First-principles data

* SrYSe2F (P4/nmm, No. 129): EV93 calculated bandgap energy 0.4 eV
* Bi3SbS6 (Cmc2_1, No. 36): r²SCAN reciprocal of the direction-averaged inverse hole effective mass 1.099 m0
* Ni2GaGe2 (Pmmn, No. 59): GGA-PBEsol volume 14 Å3/atom
* ordered In0.875Al0.125P0.5As0.5 (Pm, No. 6): r²SCAN lattice constant a 7.283 Å, length of lattice vector b 4.206 Å, lattice constant c 13.97 Å
* TaNb2Se3 (R32, No. 155): MS-PBEl density of states within about 0.4 eV of the Fermi energy 0.673 states/eV per atom
* SrGaAlSe4 (P4/nbm, No. 125), (100) face, 15.3 Å thick film: HSE surface energy γ 0.2 J/m²
* ReSTe (F-43m, No. 216), Ge dopant on a Re site, 1-in-16 replacement: HSE (remark: doubtful: the moment doesn't fit the electron count, so bands are partly filled on this k-mesh) calculated largest eigenvalue gap in the neighborhood of the Fermi level 0.381 eV, calculated E_gap (HOMO-LUMO) 0.000 eV, total spin magnetic moment of the cell 1.75 Bohr magnetons, maximum local spin moment 0.623 Bohr magnetons
* Zr2MnIr2CuAl2 (P-4m2, No. 115), Pt dopant on an Ir site (site 1 of 2), 1-in-8 replacement: PET-MAD-S 1.6 (machine-learned potential) energy of substitution -0.1 eV
* Cd2HgTe3 (Cm), Ga substituting for Hg (site 1 of 2), 1 in 6: HSE calculated largest eigenvalue gap in the neighborhood of the Fermi level 0.832 eV, calculated E_gap (HOMO-LUMO) 0.000 eV
* La2Ir4AsP3 (P-4m2), Sn substituting for As, 1 in 4: HSE (remark: doubtful: it includes the strain energy of another functional's geometry) energy of substitution 1.8 eV
* Sr2In2Al (C2/m, No. 12), (100) face, 10.4 Å thick film: r²SCAN surface energy γ 0.9 J/m²
* ordered Pb2CdS1.5Se1.5 (C2/m, No. 12): HSE calculated lowest direct bandgap 1.162 eV, reciprocal of the direction-averaged inverse hole effective mass 0.258 m0
* Zr2Ga (P6_3/mmc, No. 194), (10-10) face, 12.5 Å thick film: r2SCAN+D3(BJ) surface energy γ 2.3 J/m²
* Ga3Al4P7 (R3, No. 146), neutral Ga vacancy, 28-site supercell, all Δμ = 0 relative to the elemental phases: GGA-PBEsol (remark: doubtful) E_f 4.7 eV
* La2Ir3AgSb4 (P-4m2, No. 115), Pt dopant on an Ir site (4-fold site), 1-in-12 replacement: GGA-PBEsol energy of substitution -1.1 eV
* La4Cu4O4SSe3 (P4mm, No. 99), neutral O vacancy, 32-atom host supercell: GW (G₀W₀@r2SCAN) (remark: doubtful) calculated largest eigenvalue gap in the neighborhood of the Fermi level 1.741 eV
* Ta2Rh2In, (001) film, about 8 Å thick (on the ordered crystal's own axes), with Mo for the outermost Ta: LDA density of states within about 0.2 eV of the Fermi energy 1.300 states/eV per atom
* Nb5Se4 (I4/m, No. 87), N dopant on a Se site, 1-in-12 replacement: r²SCAN density of states within about 0.4 eV of the Fermi energy 0.493 states/eV per atom
* Ti2WCr3 (P4/mmm, No. 123): MACE-MPA-0 (machine-learned potential) volume 14 Å3/atom
* Cd5HgSeTe5 (P3m1, No. 156), Sb dopant on a Hg site, 1-in-4 replacement: LDA (remark: doubtful: the moment doesn't fit the electron count, so bands are partly filled on this k-mesh) total spin magnetic moment of the cell 0.556 Bohr magnetons, maximum local spin moment 0.374 Bohr magnetons
* MnFe4PtNi4 (P4mm), (110) surface, 5.4 Å film: HSE work function 4.5 eV
* Zn4SnPbGe2As8 (C2): PET-MAD-S 1.6+D3(BJ) (machine-learned potential) formation enthalpy -0.2 eV atom⁻¹
* Pb4O2SBr2 (C2/m, No. 12), two-dimensional structure, 1-layer slab: r²SCAN electron effective mass 0.35 m0
* Ni6Zn2Ge (P-62m), (10-10) surface, 5.9 Å film: r2SCAN+rVV10 density of states within about 0.2 eV of the Fermi energy 0.896 states/eV per atom
* GeO (germanium monoxide), As dopant on an O site in a sheet, 25% As doping: r²SCAN separation of the outermost nuclei along the surface normal 3.086 Å, average distance from the impurity site to the 3 nearest atoms 2.628 Å, relative change in area per atom -1.895 %
* LaYAgCu (P4mm, No. 99): vdW-DF2 density of states within about 0.4 eV of the Fermi energy 0.978 states/eV per atom
* CSi3 (Pmmn, No. 59): GGA-PBEsol density of states within about 0.4 eV of the Fermi energy 0.146 states/eV per atom
* KTlS (P2_1/m, No. 11), (100) face, 22.2 Å thick film: LDA EA 2.2 eV
* ZnSnSbBi (R3m, No. 160): EV93 density of states within about 0.2 eV of the Fermi energy 0.167 states/eV per atom, average vF 5.116 10⁵ m/s
* MgCu5 (R32, No. 155), (10-10) face, 3.9 Å thick film: BEEF-vdW (remark: doubtful: it includes the strain energy of another functional's geometry) surface energy γ 1.3 J/m²
* RhPdZnAl (P4mm, No. 99), (110) face, 4.3 Å thick film: BEEF-vdW work function 4.8 eV
* Cd4AsSe2I (I-42m, No. 121), Sb dopant on a Se site, 1-in-8 replacement: PBEsol+D3(BJ) calculated E_gap (HOMO-LUMO) 0.000 eV